TASK run on interstitial O near the interface of Al2O3 on Si(001), 1.9 Å into the Si from interface 2, the lower (001) face of Si against Al2O3, bonded to 2 Si at charge 0, bonded to 2 Si at charge -2 (remark: one site in one model; shallow levels aren't counted; includes a wider rearrangement of the stack; its rebonding leaves an atom further out short of a bond; its depth differs with its charge) finished: stable charge with the Fermi level at the VBM of Si = 0.00 e, stable charge with the Fermi level at the CBM of Si = -2 e